DFT results

Ti4CoIr3 (Cmmm)
functional: PBEsol
N(E) within ~0.4 eV of EF: 0.940 states/eV per atom
degree of spin polarisation around EF: 5.45 %
largest local magnetic moment (spin contribution): 0.992 Bohr magnetons
mixing energy relative to TiIr and TiCo in the P4/mmm structure: 1.568 meV atom⁻¹

La6Bi2AsTe3 (P-1)
functional: rev-vdW-DF2
N(E) within ~0.4 eV of EF: 0.404 states/eV per atom

TiNbCo4 (C2/m), neutral missing niobium atom (V_Nb), periodic cell with 36 atoms
functional: HSE12s
N(E) within ~0.4 eV of EF: 0.744 states/eV per atom

Sc2Pd3Al (P-3m1)
functional: HSE12s
N(E) within ~0.4 eV of EF: 0.434 states/eV per atom

Nb5Se4 (I4/m), ruthenium substitutional on niobium (Ru_Nb) (7-fold site), 1 of 15 replaced
functional: r2SCAN
N(E) within ~0.4 eV of EF: 0.550 states/eV per atom

Zr2TiAl3 (P63/mmc), neutral Al-on-Ti antisite, 36-atom cell
functional: BEEF-vdW
N(E) within ~0.4 eV of EF: 0.823 states/eV per atom

Ti3NbGe8 (C222)
functional: r2SCAN+SOC
N(E) within ~0.4 eV of EF: 0.310 states/eV per atom

U2Co2In (P4/mbm)
functional: TM
N(E) within ~0.4 eV of EF: 2.069 states/eV per atom

FeAgCuO4 (Imma), neutral iron-on-silver antisite defect (Fe_Ag), periodic cell with 28 atoms
functional: PBEsol
N(E) within ~0.4 eV of EF: 0.505 states/eV per atom
degree of spin polarisation around EF: -51.25 %
M_tot per cell: 11.01 Bohr magnetons
largest local magnetic moment (spin contribution): 3.429 Bohr magnetons

W2V2S7Se (P3m1), As substituting for S (site 6 of 7), 1 in 21
functional: MS-PBEl
N(E) within ~0.4 eV of EF: 0.240 states/eV per atom
degree of spin polarisation around EF: 6.79 %
M_tot per cell: 5.007 Bohr magnetons
largest local magnetic moment (spin contribution): 1.051 Bohr magnetons

Ag2Cu7 (P-31m)
functional: OFR2
N(E) within ~0.4 eV of EF: 0.302 states/eV per atom

TaFe (Pm-3m), niobium substitutional on tantalum (Nb_Ta), 1 of 16 replaced
functional: r2SCAN
N(E) within ~0.4 eV of EF: 0.701 states/eV per atom
degree of spin polarisation around EF: 50.25 %
M_tot per cell: 16.15 Bohr magnetons
largest local magnetic moment (spin contribution): 1.614 Bohr magnetons